At the PBE+D3(BJ) level, Se (P3121) (+1.5% shear strain between [11-20] and [1-100]) shows an average nearest-neighbor distance ⟨d$_{NN}$⟩ of 2.443 Å, a distance from selenium to the closest atom in its first coordination shell of 2.442 Å and a maximum first-shell Se–neighbour separation r$_{max}$ of 2.447 Å.
At the LDA level, H2 La1 Ni1 Sn1 (P6$_3$/mmc) shows a theoretical bandgap of 0.00 eV.
According to PET-OMat-S+D3(BJ) (machine-learned potential), Ga4 S1 Se2 Te1 (P3m1) (remark: without LO-TO splitting) has a top zone-centre optical mode of 308 1/cm.
According to GGA-PBE, rutile GeO2 (P42/mnm) (+2% biaxial strain in the (001) plane) has a cell parameter a of 4.576 Å, a cell parameter along the c axis of 2.876 Å, a crystallographic density D$_x$ of 5.771 g/cm³, an average nearest-neighbor distance ⟨d$_{NN}$⟩ of 1.896 Å, a distance from germanium to the closest atom in its first coordination shell of 1.896 Å and a maximum first-shell Ge–neighbour separation r$_{max}$ of 2.000 Å. As measured, unstrained GeO2 (rutile, P42/mnm) has a = 4.394, c = 2.852 Å. As measured, unstrained GeO2 (α, tetragonal, P42/mnm) has a density of 6.239 g/cm³ (293 K).